First-principles data

According to r2SCAN, GaTiZr (I4/mmm, tetragonal) has an enthalpy of formation of -0.53 eV per atom.